DFT results

With r2SCAN with HSE06 band edges, we obtain for V_As in FeAs4 (space group #20) (8c (0.22, 0.48, 0.7)) a transition level above valence band (-2/-3) of 1.22 eV and a transition level below conduction band (-2/-3) of 0.27 eV.

Calculations on V_O in Rb2MoO2F4 (space group #40) with DFT-HSE06 (remark: further charges may be stable) yield a transition level above valence band (+1/0) of 4.16 eV and a transition level below conduction band (+1/0) of 0.96 eV.